Calculated properties

1. 4H-silicon carbide, S replacing C complexed with vanadium replacing Si, 4H, q = +1, S = 1, kk configuration (quasi-cubic C and Si sites), C3v symmetry: PBEsol on HSE06 geometries net spin on all the C atoms 0.17 electrons, net spin on all the S atoms 0.06 electrons, net spin on all the Si atoms 0.22 electrons, net spin on all the V atoms 1.56 electrons
2. monoclinic zirconia, C-N pair (CO–NO), defect charge 0, S = 1/2, O positions (4 × Zr, d_avg = 2.21 Å) and (3 × Zr, d_avg = 2.09 Å), ~C1 point symmetry: r2SCAN on HSE06 geometries (remark: this charge is never the stable one) net spin on all the C atoms 0.35 electrons, net spin on all the N atoms 0.34 electrons, net spin on all the O atoms 0.12 electrons, net spin on all the Zr atoms 0.18 electrons
3. bixbyite In2O3 in Ia-3, C on O's site next to Ga on In's site, charge +3, spin 1/2, on the In site with 6 O at a mean 2.19 Å, about C1 symmetry: DD-PBE0 on HSE06 geometries (remark: probably depends on the cell's size) net spin on all the C atoms 0.02 electrons, net spin on all the Ga atoms 0.03 electrons, net spin on all the In atoms 0.45 electrons, net spin on all the O atoms 0.50 electrons